{"compound": "clean (001) face of ZrO₂ in the monoclinic phase", "system": "surface Zr atom (bonded to 4 O, and to Cl of the adsorbate; 0.5 Å below the adsorbate-free surface's top heavy atom) beside reacted MoO2Cl2 (split into ClMoO2 (on O and Zr) and Cl (on Zr)), coverage = 0.93/nm2", "method": "r2SCAN ΔSCF on r2SCAN+rVV10 geometries", "remark": "its lab check passed, but had no case like this; the surface is metastable, as it has a lower form; other products may be lower; less sure for a transition metal in a compound", "Zr 3d5/2 binding energy shift relative to the substrate peak [eV]": 0.10, "initial-state part of BE(Zr 3d5/2) − BE(substrate Zr 3d5/2) [eV]": -0.02, "final-state component of the Zr 3d5/2 CLS (referenced to the substrate line) [eV]": 0.12}